Computed values

Q: What does DFT (PBE) give for MOS stack (gate TiN, dielectric 2.1 nm HfO2, IL 0.5 nm SiO2) with 3 N at the O plane, 4 Hf at the contact plane and 2 of the sites in the second plane unoccupied?
A: The interfacial work of separation is 5.91 J/m2.

Task: estimate the LDA result for CoSi2-contacted silicon with a type-B interface and 1/3 B occupancy of plane 0 at a doping level of 1.95×10²⁰/cm³.
Answer: interfacial work of separation 3.35 J/m2, E_F depth into the slab bands 0.00 eV, log10 of the n-type specific contact resistivity -8.58 Ω cm² and decimal logarithm of the specific contact resistivity ρ_c on the p-doped semiconductor -8.99 Ω cm²

Task: estimate the PBEsol rigid separation result for HfN on 2.5 nm HfO2 and 0.4 nm SiO2, cap plane with 2 Al, oxygen plane with 2 N.
Answer: interfacial work of separation 6.25 J/m2

Task: estimate the DFT (PBE) result for the MoC gate electrode on 2.2-nm-thick HfO2 and 1-nm-thick SiO2 with a capping plane containing 2 Y and a contact plane containing 4 Hf.
Answer: interfacial work of separation 5.56 J/m2

Task: estimate the DFT (PBEsol) result for TiC/HfO2/SiO2 (t_HfO2 = 1.8 nm, t_SiO2 = 0.7 nm, 1 Sc at cap plane, 3 N at O plane, 4 Hf at contact plane).
Answer: interfacial work of separation 8.51 J/m2

Task: estimate the DFT (PBEsol) result for A-type NiSi2/Si (Co first, doping 3 × 10²⁰ cm⁻³).
Answer: interfacial work of separation 2.50 J/m2 and E_F depth into the slab bands 0.00 eV

Q: What does PBEsol rigid separation give for WC on 2.3 nm HfO2 and 0.7 nm SiO2, oxygen plane with 3 N?
A: The interfacial work of separation is 7.09 J/m2.